Computed values

A surface O atom (bonded to Zn and 2 Ga; 0.9 Å below the surface's top heavy atom) of clean amorphous InGaZnO₄ was studied in PBEsol ΔSCF on r²SCAN+rVV10 geometries (remark: its lab check passed, but had no case like this; one small patch, and a learned potential made the glass), where its core-level O 1s binding energy (from the vacuum level, calibrated to one measured line) equals 537.25 eV and its core-level O 1s binding-energy shift (relative to the substrate's own line) equals 1.16 eV. Within DFT (r2SCAN), Co at the Ir(111)/TiN(111) coincidence interface with N-terminated TiN (one solute atom per 1.02 nm², matched at 16:13 surface cells, rotated by 13.9°, TiN strained by 0.8% and 0.8%) (remark: not checked against measurements; an idealized interface, with no sites tried inside the TiN) is found to have a free-surface segregation energy from a substitutional site in bulk Ir (negative if bound) (solute on the Ir fracture surface) of -1.55 eV. Within harmonic transition-state theory on optB88-vdW//rev-vdW-DF2, the reaction CH3CH2CH2C* → CH3CH2CHC* + H* on Si-terminated tetragonal WSi2(112) (remark: the same calculation in rev-vdW-DF2 missed its lab check on barriers) is found to have a log10 of the forward rate constant in s⁻¹ (200 °C) of 2.8, a log10 of the forward rate constant in s⁻¹ (300 °C) of 4.6, a log10 of the forward rate constant in s⁻¹ (400 °C) of 5.9 and a log10 of the backward rate constant in s⁻¹ (300 °C, per site at unit coverages) of 5.1. The reaction [C4H10O3P]* + Ru(tmm)(CO)3 → [C4H10O3P]Ru(tmm)(CO)2* + CO (Ru(tmm)(CO)3 = tricarbonyl(trimethylenemethane)ruthenium) at a full inhibitor layer of butylphosphonic acid (bound by BuPO3H2 + OH* → PC4H10O3* + H2O; 3.4 per nm²), less one molecule per cell, on amorphous TiO2 with 4.1 OH per nm² (1.46 nm² cell, gas at 10 Pa) was studied in transition-state theory on optB88-vdW//r²SCAN+rVV10 (remark: not checked against measurements; a lower path may exist; a spectator ligand has slipped on or left its metal; from a constrained structure, not a true saddle; one patch of a glass that a learned potential made; the constraint may raise the top; the reference layer relaxed to a lower form; the true top may be higher; with estimated vibrations), where its Arrhenius activation energy of the reaction from the adsorbed state (250 °C) equals 1.76 eV, its log10 of the rate constant of the reaction from the adsorbed state in s⁻¹ (250 °C) equals -4.3 and its log10 of the reaction probability per collision (250 °C) equals -16.1. A Sb_B center in BN (space group F4̄3m) (neutral) was studied in HSE06 (partly with r²SCAN force constants) + T-matrix and Boltzmann transport (remark: the same calculation in r2SCAN missed its lab check; rough, as it's largely extrapolated to long waves; from a small supercell, whose images affect the defect strongly), where its lattice thermal conductivity at 300 K (1e21 defects/cm³) equals 60.6 W/(m K). Within r²SCAN+rVV10, a Ga atom (bonded to 3 C, and to N of the surface) of intact adsorbed GaMe3 on (0001) face of beta-Si₃N₄ bearing 6.0 NH₂ and 6.0 NH species per square nanometre (coverage 0.67 per nm²) is found to have a bond length Ga-C of 1.99 Å, a bond length Ga-N (to the surface) of 2.14 Å and a height above the adsorbate-free surface's top heavy atom of 2.1 Å. A freestanding (010) thin film (t = 0.41 nm) of TiSi₂ (space group Fddd) (with a the shortest axis and c the longest, 6 atomic layers, both faces Si-terminated and cut 0.72 Å above the next Ti layer, 300 K, current along [10-1]) was studied in RPBE on rescaled r²SCAN geometries (remark: not checked against measurements; partly reconstructed from the ideal cut; very sensitive to the Fermi level), where its ballistic conductance per width (Fermi level shifted by -0.2 eV) equals 2.31 G₀/nm, its ballistic conductance per width (Fermi level shifted by -0.1 eV) equals 2.10 G₀/nm, its ballistic conductance per width (Fermi level shifted by +0.1 eV) equals 0.996 G₀/nm and its ballistic conductance per width (Fermi level shifted by +0.2 eV) equals 1.31 G₀/nm. An O atom (bonded to 3 In and 1 Ga; 3.63 Å from the defect) at interstitial H (charge +1; as a hydroxyl; nearest metals Ga at 2.4 Å, Ga at 2.5 Å, In at 2.6 Å, In at 2.9 Å and In at 3.1 Å) in amorphous In-Ga oxide (In:Ga = 1:2) was studied in DFT (r2SCAN) (remark: not checked against measurements; a learned potential made the glass; without the cell's charged background, about 0.2 eV higher per unit of positive charge; with the core hole its sign may differ), where its initial-state O 1s binding-energy shift (relative to its element's mean in the defect-free film) equals 0.34 eV and its initial-state O 1s binding-energy shift (relative to the same atom without the defect) equals 0.10 eV. an O vacancy occupied by two H in amorphous In-Ga-Zn oxide with In:Ga:Zn = 1:1:2 (8 sampled sites that can trap electrons, Fermi level at the conduction band minimum) was studied in DD-PBE0 (remark: a learned potential made the glass; not checked against measurements), where its share of sites whose stable charge is 0 equals 62 % and its share of sites whose stable charge is +2 equals 38 %. Within harmonic transition-state theory on optB88-vdW//rev-vdW-DF2, the reaction CHNH* → CNH* + H* on Mo(110) (remark: the same calculation in rev-vdW-DF2 missed its lab check on barriers) is found to have a log10 of the forward rate constant in s⁻¹ (200 °C) of 2.3, a log10 of the forward rate constant in s⁻¹ (300 °C) of 4.2, a log10 of the forward rate constant in s⁻¹ (400 °C) of 5.6 and a log10 of the backward rate constant in s⁻¹ (300 °C, per site at unit coverages) of 3.0. Within scalar-relativistic MP2, an isolated system of one neutral chromium atom and one neutral tungsten atom (lowest electronic state found, spin-unrestricted) (remark: less sure, as one determinant describes the pair poorly; unlike r2SCAN's) is found to have a net number of unpaired spins (1.8 Å apart) of 2. thermal ALD of NiAl on Al/Ni-terminated NiAl(110) from Ni(tmeda)Cl2, then Al(CH3)3 (doses: 10 Pa for 2 s then 100 Pa for 10 s, with 5 s purges, tmeda: tetramethylethylenediamine) was studied in a mean-field microkinetic model on RPBE//rev-vdW-DF2 (worse than guessing on published processes) (remark: this model missed its lab check; the model has no sink for the precursor's carbon, so any that stays limits growth; the precursor may be bound too weakly, as this method favours another spin; no growth of NiAl; that may be false, as this functional puts deposition too far uphill), where its net Al growth per cycle (100 °C) equals 0.00 atoms/nm² and its net Ni growth per cycle (100 °C) equals 0.00 atoms/nm². Within DFT (r2SCAN), V_O-Hᵢ in monoclinic Ga₂O₃ (on the O site with 3 Ga neighbours at a mean 1.91 Å, net spin 1 μB at charge +2 and 0 μB at charge +1, in a metastable form at charge +1) (remark: one charge is never the lowest (negative U); the pair isn't bound at some charges; such values missed their lab check) is found to have an emission width at 0 K (electron capture at charge +2) of 0.46 eV. Within ωB97M-V//ωB97X-D3(BJ), the reaction BO(OH)(g) → BO(g) + OH(g) (remark: not checked against measurements) is found to have a bond dissociation energy at 0 K of 6.21 eV. Within HISS + transition-state theory with r²SCAN prefactors, an O vacancy holding two H in amorphous In-Ga oxide (In:Ga = 1:1) (mean over sites) (remark: a learned potential made the glass; not checked against measurements) is found to have a log10 of the lowest-barrier hop's rate per second (charge 0, from two H on metals to one H on metal and a hydroxyl, at 100 °C) of -5.6, a log10 of the lowest-barrier hop's rate per second (charge 0, from two H on metals to one H on metal and a hydroxyl, at 250 °C) of -0.2 and a log10 of the lowest-barrier hop's rate per second (charge 0, from two H on metals to one H on metal and a hydroxyl, at 400 °C) of 2.8. the gas-phase dissociative ionization e⁻ + GeH2(NCMe) → GeH(NCMe) + H⁺ + 2 e⁻ (NCMe: acetonitrile) was studied in PBE0-D3(BJ)//ωB97X-D3(BJ) (remark: not checked against measurements), where its thermochemical threshold energy at 0 K equals 16.42 eV.